DFT results

[r2SCAN meta-GGA] RuRhPt2 [Cm]: ε2^inter(0.5 eV) = 219, ε2^inter(0.75 eV) = 181, ε2^inter(1 eV) = 121, ε2^inter(1.25 eV) = 70, ε2^inter(1.5 eV) = 47, ε2^inter(2 eV) = 29
[r2SCAN meta-GGA] Ba3Ir4Ge4 [I-43m, No. 217]: ε2^inter(3 eV) = 12, ε2^inter(5 eV) = 7.0
[r2SCAN meta-GGA] Hf2RhAl3 [P6_3/mmc, No. 194]: ε2^inter(0.5 eV) = 49, ε2^inter(0.75 eV) = 37, ε2^inter(1 eV) = 33, ε2^inter(1.25 eV) = 27, ε2^inter(1.5 eV) = 23, ε2^inter(2 eV) = 20
[r2SCAN meta-GGA] Pt4Cu3Si [I4/mmm]: ε2^inter(3 eV) = 13, ε2^inter(5 eV) = 6.1
[r2SCAN meta-GGA] Sc8C3O4N [R-3m, No. 166]: ε2^inter(0.5 eV) = 0.47, ε2^inter(0.75 eV) = 0.15, ε2^inter(1 eV) = 0.07, ε2^inter(1.25 eV) = 0.24, ε2^inter(1.5 eV) = 1.6, ε2^inter(2 eV) = 3.3
[r2SCAN meta-GGA] Y8CP3S3 [R-3m]: ε2^inter(0.5 eV) = 35, ε2^inter(0.75 eV) = 15, ε2^inter(1 eV) = 5.3, ε2^inter(1.25 eV) = 4.7, ε2^inter(1.5 eV) = 4.9, ε2^inter(2 eV) = 2.6
[r2SCAN meta-GGA] Ba2Au6ZnSi [Fm-3m]: ε2^inter(3 eV) = 17, ε2^inter(5 eV) = 4.5
[r2SCAN meta-GGA] Sc2TiPd9 [P4/mmm, No. 123]: ε2^inter(0.5 eV) = 20, ε2^inter(0.75 eV) = 6.9, ε2^inter(1 eV) = 5.6, ε2^inter(1.25 eV) = 15, ε2^inter(1.5 eV) = 34, ε2^inter(2 eV) = 32